Computed values

With r2SCAN, we obtain for a vanadium dopant on a tantalum site in Ti₃TaC₂N₂ (#166) (1-in-4 replacement) a unit-cell parameter a of 3.041 angstrom, a c-axis length of 29.81 angstrom, a mean dopant-site bond length (CN = 6) of 2.153 angstrom and a change in cell volume per atom of -1.327 %.